DFT results

1. single adatom of Co on Ru(0001) with one quarter of its top-layer sites taken by Pt: transition-state theory on PBEsol with r2SCAN+rVV10's prefactor (remark: not checked against measurements; the added element's arrangement is assumed) rate per path of hopping in the easiest direction (25 °C) 47 s⁻¹, rate per path of hopping in the easiest direction (100 °C) 6700 s⁻¹, rate per path of hopping in the easiest direction (250 °C) 1.9e+06 s⁻¹, rate per path of hopping in the easiest direction (400 °C) 4.4e+07 s⁻¹
2. the reaction CH3C(O)CHCCH2* → CH3CCHCCH2* + O* on Al/Cu-terminated η2-CuAl(001) (axes b < c < a): rev-vdW-DF2 (remark: this method missed its lab check; the surface itself rearranges) activation barrier from the adsorbed reactant 0.88 eV, energy of the transition state relative to the gas-phase reactant -2.40 eV
3. Nb adatom on bare WC(0001), W-terminated: rev-vdW-DF2 (remark: the same calculation in r2SCAN+rVV10 missed its lab check on barriers) hopping diffusion barrier in the easiest direction 0.387 eV
4. TaN(001)–amorphous Al2O3–TaN(001) junction, Al atom (bonded to 6 O at 1.85 to 2.18 Å; 3.8 Å into the amorphous Al2O3 from the electrode's outer plane) in a stack: PBEsol ΔSCF on r2SCAN geometries (remark: atoms' shifts narrowly missed their lab check; one small model of the interface; the stack has a lower, rebuilt form; the shift's zero is unsure by a few tenths of an eV; the frozen core made Al's shifts 12% off in test molecules) core-level Al 2p binding-energy shift (relative to the mean line 3 to 5.5 Å from the metal in the amorphous Al2O3) -0.16 eV, initial-state part of the Al 2p shift (relative to the mean line 3 to 5.5 Å from the metal in the amorphous Al2O3) -0.22 eV, final-state (screening) part of the Al 2p shift (relative to the mean line 3 to 5.5 Å from the metal in the amorphous Al2O3) 0.06 eV
5. interstitial H near the interface of SiO2 on Si0.75Ge0.25(001) strained to Si, 0.6 Å into the amorphous SiO2 from interface 1, bonded to 1 Si at charge +1, bonded to 1 Si at charge -1: HISS (remark: one site in one model; includes a wider rearrangement of the stack; its rebonding leaves an atom further out short of a bond; the same calculation in HSE06 missed its lab check) effective correlation energy U (charge 0) 0.50 eV
6. monoclinic zirconium dioxide, Ba atom occupying a Zr lattice site (Ba(Zr)), net spin 0 μB at charge 0 and 1 μB at charge -1: HSE06 (remark: one charge is never the lowest (negative U)) mass-weighted displacement ΔQ between the charge states (0/-1) 4.01 amu^½ Å, largest displacement of an atom between the charge states (0/-1) 0.45 Å
7. TiN (Fm-3m), dissolved Y, rich limits set by the pure elements or spontaneous vacancies, ignoring other compounds: RPBE on r2SCAN geometries (remark: the same calculation in r2SCAN missed its lab check) equilibrium activation energy of diffusion by Ti vacancies, from its most stable site (Ti-rich) 5.08 eV, equilibrium activation energy of diffusion by Ti vacancies, from its most stable site (N-rich) 3.32 eV
8. α-cristobalite SiO2(101) with 4.9 single silanols per nm², O atom (in C7H17HfN2O2; bonded to C and Hf; one of 2 alike) of the adsorbed product of the step O-Hf(NEtMe)3* + HCOOH → O-Hf(NEtMe)2(O2CH)* + HNEtMe (earlier: Hf(NEtMe)4 binds at O-H and loses NEtMe as HNEtMe), coverage 0.61 per nm²: r2SCAN ΔSCF on r2SCAN+rVV10 geometries (remark: its lab check passed, but had no case like this; the product may have lower forms; less sure, as electrons probably drifted into a level that the hole pulls down) core-level O 1s binding energy (from the vacuum level of the adsorbate-free surface, calibrated to one measured line) 538.47 eV, core-level O 1s binding-energy shift (relative to the substrate's own line) 0.50 eV, final-state (screening) part of the O 1s shift (relative to the substrate's own line) -0.18 eV
9. the reactant complex of the gas-phase protolysis WO2Cl2 + (CH3)3CNH2 → WO2((CH3)3CNH)Cl + HCl, singlet: PW6B95-D3(BJ)//ωB97X-D3(BJ) (remark: not checked against measurements) enthalpy at 298 K relative to the separated reactants -94.7 kJ/mol
10. the gas-phase protolysis AlH(CH3CH(CH3)O)(CH3) + H2 → AlH2(CH3CH(CH3)O) + CH4: transition-state theory with Eckart tunneling on ωB97M-V//ωB97X-D3(BJ) (remark: this method missed its lab check on rates) log10 of the reaction probability per collision (100 °C, high-pressure limit) -21.5, log10 of the reaction probability per collision (200 °C, high-pressure limit) -17.8, log10 of the reaction probability per collision (300 °C, high-pressure limit) -15.3, log10 of the reaction probability per collision (400 °C, high-pressure limit) -13.5
11. substitutional Ir at a site 1.9 Å below the Pd(100) surface: r2SCAN+rVV10 on rescaled rev-vdW-DF2 geometries (remark: the same calculation in rev-vdW-DF2 missed its lab check on pure metals) substitution energy (Ir taken from solid Ir, Pd returned to solid Pd) 0.39 eV, segregation energy (from the like site 3.9 Å deep, negative if this site is favored) 0.04 eV
12. O vacancy with 2 added F atoms near the monoclinic HfO2(001)/amorphous SiO2 interface, 0.6 Å into the amorphous SiO2 from interface 1: HISS (remark: one site in one model; shallow levels aren't counted) stable charge with the Fermi level at the VBM of monoclinic HfO2 2 e, stable charge with the Fermi level at the CBM of monoclinic HfO2 -2 e
13. bond-breaking step that turns adsorbed Hf(NH)F3 into adsorbed Hf(NH)F2 plus fluorine adatom on Hf/N-terminated HfN(100): rev-vdW-DF2 (remark: this method puts whole depositions too far uphill) reaction energy (each species adsorbed separately) 0.70 eV
14. Ge4Se3S (P-1), Mn on Ge's site, an ordered alloy, on the 2i site with 1 S + 2 Se neighbours at a mean 2.53 Å, with the pure elements as reservoirs: rev-vdW-DF2 with HSE06 band edges (remark: not checked against measurements) formation energy with Fermi level in mid gap 0.22 eV, most stable charge with Fermi level in mid gap 0.00 e
15. parallel bilayer of MoSi2N4 in AbBcBbA AbBcBbA stacking, at -2% biaxial strain, sites lettered from the bottom, anions in capitals: HSE06-D3(BJ) on r2SCAN+rVV10 geometries (remark: not checked against measurements; sensitive to the layer spacing, which this method didn't relax) energy relative to AbBcBbA BcCaCcB stacking 80.70 meV per unit cell
16. bilayer of H-WSTe (S-W-Te from the bottom) in AbA BcB stacking, sites lettered from the bottom, anions in capitals: HSE06 on r2SCAN+rVV10 geometries (remark: not checked against measurements) valence band maximum relative to the vacuum above (at Γ) -3.272 eV, share of the valence band maximum on layer 1 from the bottom 97 %, share of the valence band maximum on layer 2 from the bottom 3 %, conduction band minimum relative to the vacuum above (at K) -2.912 eV, share of the conduction band minimum on layer 1 from the bottom 0.00 %, share of the conduction band minimum on layer 2 from the bottom 100 %
17. gas-phase proton-transfer reaction WBr3Cl2 + HCl → WBr2Cl3 + HBr: transition-state theory with Eckart tunneling on PW6B95-D3(BJ)//ωB97X-D3(BJ) (remark: the same calculation in ωB97M-V missed its lab check on rates; strong spin-orbit coupling is left out) log10 of the rate constant in cm³ molecule⁻¹ s⁻¹ (100 °C, high-pressure limit) -15.6, log10 of the rate constant in cm³ molecule⁻¹ s⁻¹ (200 °C, high-pressure limit) -15.2, log10 of the rate constant in cm³ molecule⁻¹ s⁻¹ (300 °C, high-pressure limit) -14.9, log10 of the rate constant in cm³ molecule⁻¹ s⁻¹ (400 °C, high-pressure limit) -14.7
18. hydroxylated bixbyite In2O3(111) surface with 3.4 bridging OH groups per nm², surface In atom (bonded to 5 O, and to Br of the adsorbate; 1.6 Å below the adsorbate-free surface's top heavy atom) beside reacted HBr (split into Br (on In) and H (on O)), coverage 0.56 per nm²: PBEsol ΔSCF on r2SCAN+rVV10 geometries (remark: its lab check passed, but had no case like this; its calibration, in a metal, may not carry over; other products may be lower) core-level In 3d5/2 binding energy (from the vacuum level of the adsorbate-free surface, calibrated to one measured line) 448.77 eV
19. AlTiN2 (I4_1/amd, #141), vacancy-mediated Cd diffusion on the N sublattice, an ordered alloy: r2SCAN (remark: this method missed its lab check) activation energy of diffusion at a fixed vacancy concentration 2.28 eV
20. short-circuited Ru(0001)/wurtzite AlN(0001)/Ru(0001) capacitor, 8 cation planes thick, hcp Ru strained to fit the film, abrupt single-domain model, with 1 N added for each outermost cation at its top interface, polarized away from the top interface: LDA on r2SCAN+rVV10 geometries (remark: the same calculation in HSE06 missed its lab check) electron barrier (interface that the polarization points away from) 2.87 eV, electron barrier (interface that the polarization points toward) 2.80 eV, hole barrier (interface that the polarization points away from) 1.45 eV, hole barrier (interface that the polarization points toward) 1.51 eV
21. Si-Si back-bond oxidation of edge SiH2-Si on an H-saturated Si10 cluster mimicking a (100) silicon face, by H2O2 and HCl in water, 3 further explicit waters, etchant at 1 mol/L, its parts already together, one-step oxidation: LC-ωPBE-D3(BJ)/SMD//B3LYP-D4 (remark: this method missed its lab check) Gibbs energy of the reactant complex relative to the separated reactants (25 °C) 24.0 kJ/mol, Gibbs energy of the transition state relative to the separated reactants (2 Si-O bonds form, Si-Si breaks, O-O breaks and 2 H transfers, 25 °C) 148.9 kJ/mol, Gibbs energy of the product complex relative to the separated reactants (25 °C) -441.1 kJ/mol
22. boron nitride (BN) (F-43m, #216), Mg atom occupying a B lattice site (Mg(B)), charge +1, spin 1, about C3v symmetry, nucleus: N with 3 B at 1.51 to 1.53 Å and 1 Mg at 1.85 Å, with the most spin, mean of 3 alike: PBEsol on HSE06 geometries (remark: probably depends on the cell's size) isotropic ¹⁴N hyperfine coupling a 2.48 MHz, axial ¹⁴N hyperfine coupling b (A∥ = a + 2b) 5.04 MHz, quadrupole coupling eQVzz/h of ¹⁴N -1.53 MHz, net spin on the atom (in its Voronoi cell) 0.190 electrons
23. SiH3Cl* dissociation to SiH2Cl* + H* on the (10-12) face of Si-terminated TaSi2 carrying 7.9 CH3O per nm², 1.53 nm² cell: rev-vdW-DF2 (remark: this method missed its lab check on clean surfaces' barriers; the layer has a lower arrangement that the search missed; the saddle has no imaginary mode on a rigid slab; the surface itself rearranges; the search may have missed a lower arrangement of the layer; may include a further rebuilding of the surface; any barrier to entering the layer is left out; the saddle is mainly another motion than the bond's breaking) energy of the transition state relative to the gas-phase reactant -0.07 eV
24. zircon (ZrSiO4), complex of an Y atom occupying a Zr lattice site and an Y atom occupying a Zr lattice site (Y(Zr)–Y(Zr)), charge -1, spin 1/2, about Cs symmetry, nucleus: Y with 8 O at 2.22 to 2.47 Å, part of the defect, 2.47 Å from the atom with the most spin: PBEsol on HSE06 geometries net spin on the atom (in its Voronoi cell) -0.004 electrons
25. amorphous In-Ga oxide (In:Ga = 3:1), O atom (bonded to 3 In and 1 Ga; to 1 In and 2 Ga without the defect; 1.79 Å from the defect) at an O vacancy (charge +2; the missing O was bonded to 2 In and 1 Ga; nearest metals Ga at 2.3 Å, In at 2.5 Å, In at 2.5 Å, Ga at 2.6 Å and In at 2.9 Å): r2SCAN (remark: not checked against measurements; a learned potential made the glass; without the cell's charged background, about 0.2 eV higher per unit of positive charge; with the core hole its sign may differ) initial-state O 1s binding-energy shift (relative to its element's mean in the defect-free film) 0.14 eV, initial-state O 1s binding-energy shift (relative to the same atom without the defect) 0.27 eV
26. bare Si(100) p(2x2) slab with tilted dimers, one impact of a neutral 25 eV Xe atom, incident along the normal, aimed at a point 0.1 Å from the highest Si atom, on a line that passes 0.10 Å from Si at the top and 1.82 Å from Si 1.4 Å below the top, slab at 0 K, at the moment of the greatest force on the projectile: r2SCAN molecular dynamics (remark: one trajectory, not a mean) force on the projectile 12.6 eV/Å, distance from the projectile to the nearest Si atom 2.06 Å, kinetic energy of the projectile 16.07 eV
27. amorphous oxide with a metal composition of In:Ga:Zn = 1:1:2, O atom (bonded to 2 Ga and 2 Zn; 3.74 Å from the defect) at interstitial H (charge -1; as a hydroxyl; nearest metals Ga at 2.3 Å, Zn at 2.4 Å, In at 3.0 Å, Ga at 3.1 Å and In at 3.1 Å): HSE06 on r2SCAN geometries (remark: such values missed their lab check; a learned potential made the glass; it may ionize in a larger cell; metals trap two of the electrons, and in HSE06 such forms are almost never as stable as charge +1) quadrupole coupling C_Q of ¹⁷O 3.36 MHz
28. zincblende gallium arsenide (F-43m, #216), complex of a vacancy on the Ga sublattice and a Si atom occupying an As lattice site (V(Ga)–Si(As)), net spin 0 μB at charge 0 and 1 μB at charge -1: HISS (remark: it has rearranged away from the named sites; the same atoms are lower as another defect; one charge is never the lowest (negative U); such values missed their lab check) vertical emission energy if radiative (electron capture at charge 0) 0.27 eV, vertical photoionization energy (hole release from charge 0) 1.45 eV
29. (-111) face of β-ZrF4, ligand transfer F* + Zn(C2H5)2 → C2H5* + ZnF(C2H5), which hands C2H5 to a top Zr atom (originally bonded to 6 F), 1.80 nm² cell: rev-vdW-DF2//r2SCAN+rVV10 (remark: not checked against measurements) adsorption energy before reaction (negative if bound) -0.46 eV, reaction energy (from the separated reactants to the adsorbed products, before desorption) 0.03 eV, reaction energy (from the separated reactants to the separated products, in the surface's lowest form found) 1.09 eV
30. single Re atom adsorbed on clean MgO(100): r2SCAN+rVV10 (remark: this method missed its lab check on metal adatoms) adsorption energy from the free atom (negative if bound) -1.144 eV
31. gas-phase proton-transfer reaction SiHCl3 + CH3C(O)OH → SiHCl2OC(CH3)(O) + HCl: PW6B95-D3(BJ)//ωB97X-D3(BJ) reaction enthalpy at 298 K 1.1 kJ/mol
32. vanadium nitride (VN) (P-6m2, #187), Si atom occupying a N lattice site (Si(N)), rich limits set by the pure elements or spontaneous vacancies, ignoring other compounds: RPBE on r2SCAN geometries (remark: not checked against measurements) solution energy (V-rich, Si from bulk Si) 3.90 eV, solution energy (N-rich, Si from bulk Si) 5.85 eV